DFT results

Ag16Zn8Sn7MoTe8S24 (space group Cm) / r²SCAN+rVV10 / formation energy from the elements -0.38 eV per atom
CsAg2BiS3 (space group P21/c), neutral vacant Bi site (Va_Bi), Bi-rich / r²SCAN+rVV10 / E_f 3.28 eV